DFT results

crystal	space group	case	theory	remark	isotropic part of the zinc-67 hyperfine coupling [MHz]	axial component (A∥ − A_iso)/2 of the ⁶⁷Zn hyperfine tensor [MHz]
wurtzite ZnO	P63mc	S on O's site next to a vacancy of O, charge +1, spin 1/2, about Cs symmetry, nucleus: Zn with 2 O at 1.93 Å and 1 S at 2.24 Å, with the most spin	DD-PBE0 on HSE06 geometries	this charge is never the stable one; the isotropic part lacks core polarization	97.9	8.21
IGZO (InGaZnO4)	P2/m	W–Li complex (W_In–Li_Zn), Ga and Zn ordered in rows, charge 0, spin 1, on the In site with 6 O at a mean 2.19 Å, about C1 symmetry, nucleus: Zn with 4 O at 1.96 to 2.03 Å, 3.55 Å from the atom with the most spin	DD-PBE0 on HSE06 geometries	sensitive to the k-mesh; the isotropic part lacks core polarization	3.09	0.18